Simulation summary

[r²SCAN+rVV10] melt-quenched amorphous Hf₀.₇₇Ta₀.₁₇Al₀.₀₆O₂.₀₆ (remark: a learned potential made the glass): harmonic specific heat at 100 K = 0.117 kJ/(kg K), harmonic specific heat at 150 K = 0.174 kJ/(kg K), harmonic specific heat at 200 K = 0.220 kJ/(kg K), harmonic specific heat at 250 K = 0.255 kJ/(kg K), harmonic specific heat at 300 K = 0.280 kJ/(kg K), harmonic specific heat at 400 K = 0.314 kJ/(kg K)
[r²SCAN+rVV10] amorphous Hf71Al19Zr10 oxynitride with 26% N (remark: a learned potential made the glass): harmonic specific heat at 500 K = 0.353 kJ/(kg K), harmonic specific heat at 600 K = 0.366 kJ/(kg K)
[r²SCAN+rVV10] melt-quenched amorphous Si₀.₈₈B₀.₁₂O₁.₉₄ (remark: a learned potential made the glass; the cells have voids): harmonic specific heat at 500 K = 0.989 kJ/(kg K), harmonic specific heat at 600 K = 1.06 kJ/(kg K)
[r²SCAN+rVV10] melt-quenched amorphous O-Y (40 at.% Y, balance O) (remark: a learned potential made the glass): harmonic specific heat at 500 K = 0.509 kJ/(kg K), harmonic specific heat at 600 K = 0.522 kJ/(kg K)
[r²SCAN] a-Mo₀.₆₃Si₀.₃₇ (remark: a learned potential made the glass): harmonic specific heat at 500 K = 0.337 kJ/(kg K), harmonic specific heat at 600 K = 0.341 kJ/(kg K)
[r²SCAN+rVV10] melt-quenched amorphous Sn₀.₃₆In₀.₃₅Zr₀.₁₇Zn₀.₁₂O₁.₇ (remark: a learned potential made the glass): harmonic specific heat at 100 K = 0.168 kJ/(kg K), harmonic specific heat at 150 K = 0.250 kJ/(kg K), harmonic specific heat at 200 K = 0.312 kJ/(kg K), harmonic specific heat at 250 K = 0.358 kJ/(kg K), harmonic specific heat at 300 K = 0.391 kJ/(kg K), harmonic specific heat at 400 K = 0.433 kJ/(kg K)
[r²SCAN+rVV10] amorphous In17Te75Se8 (remark: a learned potential made the glass): harmonic specific heat at 500 K = 0.203 kJ/(kg K), harmonic specific heat at 600 K = 0.204 kJ/(kg K)
[r²SCAN+rVV10] amorphous Ge32As13Se55 (remark: a learned potential made the glass): harmonic specific heat at 100 K = 0.221 kJ/(kg K), harmonic specific heat at 150 K = 0.267 kJ/(kg K), harmonic specific heat at 200 K = 0.289 kJ/(kg K), harmonic specific heat at 250 K = 0.302 kJ/(kg K), harmonic specific heat at 300 K = 0.309 kJ/(kg K), harmonic specific heat at 400 K = 0.316 kJ/(kg K)